When PbTi₂SnO₆ (P4/mmm) is calculated with GGA-PBE, the hole mass (harmonic mean over directions) is 0.420 m_e.
We ran GGA-PBEsol on ordered W₀.₅Mo₀.₅S₃ (P2₁) and found that its electron effective mass is 0.74 m_e.
When BaFeRhGe₉ (C2/c) is calculated with GGA-PBE, the lattice constant a is 6.504 Å, the lattice constant b is 22.55 Å, the lattice constant c is 6.473 Å and the β of the conventional cell is 90.20 °.
We ran r²SCAN on SnWO5 (Pmc21) (+1% uniaxial strain along [001]) and found that its hole mass (harmonic mean over directions) is 4.914 m_e, its energy relative to the unstrained cell is 0.179 meV/atom and its uniaxial stress, positive in tension is 0.361 GPa.